Simulation summary

When ordered MoS1.25Se0.75 (space group Pm, #6) (Pm order with 50% unlike pairs) is calculated with GFN1-xTB (tight binding) (remark: doubtful: it relaxed to a cell whose proportions differ from the given one's by over 8%), the mean atomic volume is 18.8 Å^3/atom.